Simulation summary

Formula & Space group & Case & Functional & Remark & net magnetic moment μ [Bohr magnetons per atom] & measured \\
\hline
FeCo$_4$Pt$_8$ & No. 12 & at 8 GPa & r2SCAN & - & 1.09 & - \\
DyPdAl$_2$ & No. 63 & - & HSE06 & - & 1.32 & - \\
LuFeNO & No. 123 & spins up-down-up-down & HISS & - & 0.00 & - \\
Fe$_4$Pt$_5$Ni & No. 123 & at 6 GPa & optPBE-vdW & - & 1.37 & - \\
Fe$_2$In$_3$ & No. 164 & +1% biaxial strain in the (0001) plane & PBEsol & - & 0.87 & - \\
Mn4CuC2As & P-6m2 & on the lattice of Mn4AuC2As & HSE06 & doubtful: a control may not isolate what it is meant to, or may not be quite as described & 1.83 & - \\
CoNi$_5$Cu$_4$ & No. 123 & -0.8% uniaxial strain along [100] & PBEsol & - & 0.29 & - \\
CoPd & No. 156 & - & TM & - & 1.05 & CoPd (phase not stated): saturation moment per atom 1.16 μB \\
CaMn2P2 & P-3m1 & - & HSE06 & - & 1.22 & - \\
NaTbSe2 & R-3m & -3% biaxial strain in the (11-20) plane & PBEsol & - & 1.50 & - \\
Mn$_2$IrCo$_2$PdGa$_2$ & No. 115 & at 2 GPa & r2SCAN & - & 1.18 & - \\
NbCo$_2$ & No. 194 & -4.5% biaxial strain in the (10-10) plane & PBEsol & - & 0.29 & - \\
Ba2MnB2O6 & C2/m & spins alternating (010) planes & HSE06 & - & 0.00 & - \\
Fe$_2$Pt & No. 12 & at 6 GPa & PBEsol & - & 1.87 & - \\
Co3CuNi4 & Cm & - & PBEsol & - & 0.91 & - \\
CuNiO2 & C2/m & spins parallel & HSE06 & - & 0.25 & - \\
C$_4$H$_{12}$Br$_4$FeP & No. 216 & - & DSH & - & 0.23 & - \\
BaMnSb & P4/nmm & - & LDA & not the ground state & 1.22 & - \\
MnNiGa & No. 194 & - & PBEsol & - & 1.05 & - \\
HgCoC$_4$N$_4$Se$_4$ & No. 82 & +1.6% biaxial strain in the (001) plane, other dimensions held & PBEsol & doubtful: it relaxed to a cell whose proportions differ from the given one's by over 8% & 0.21 & - \\
VCu$_3$ & No. 221 & on the lattice of VIr3 & PBEsol+SOC & - & 0.77 & - \\
HfFeIr$_2$Co$_2$Al$_2$ & No. 115 & - & r2SCAN & - & 0.75 & - \\
MnZn$_3$Te$_2$Se$_2$ & No. 35 & on the lattice of MnNi3Te2Se2 & vdW-DF-cx & - & 0.62 & - \\
AgCuNiSn & Pmmm & on the lattice of AgCuPdSn & r2SCAN+rVV10 & - & 0.00 & - \\